crystal  system  functional  remark  dispersion component of the adsorption energy from the nonlocal correlation functional [eV]
WCl₆(ads) on clean W(110)  coverage 0.88 per nm², reacted: split into WCl4 (on W) and 2 × Cl (on W), 2 W-Cl bonds opened  r²SCAN+rVV10  -  -1.16
SF4 adsorbed on bare anatase TiO2(101)  coverage 0.86 per nm², reacted: split into SF3 (on O) and F (on Ti), 1 S-F bond opened  r²SCAN+rVV10  -  -0.29
Mo(NMe2)4 adsorbed on bare α-MoO3(010)  coverage 0.77 per nm², intact  r²SCAN+rVV10  electrons probably enter the slab's conduction band, so it's sensitive to the cell and method  -0.80
ClF3 adsorbed on bare Ir(111)  coverage 0.98 per nm², reacted: split into Cl (on Ir) and 3 × F (on Ir), 3 Cl-F bonds opened  r²SCAN+rVV10  -  -0.42
HfCp(NMe2)3 adsorbed on bare monoclinic WO3(001)  molecular adsorbate, areal density 0.92 nm⁻²  r²SCAN+rVV10  the gap nearly closes, so it's sensitive to the cell and method  -0.84
Me2NSiH3 on a clean Ni(111) surface  coverage 1.20 per nm², reacted: split into SiC2H8N (on Ni) and H (on Ni), 1 Si-H bond opened  r²SCAN+rVV10  -  -0.57
F₂/O-terminated TiN(111), O filling the next N layer, one in three O bearing H  coverage 1.08 per nm², reacted: split into 2 × F (on Ti), 1 F-F bond opened  r²SCAN+rVV10  an idealized termination  0.01
Si₂H₆ adsorbed at the bare (110) facet of RuAl  coverage 1.00 per nm², reacted: split into 2 × SiH (on Ru) and 4 × H (on Ru), 4 Si-H and 1 Si-Si bonds opened  r²SCAN+rVV10  -  -0.48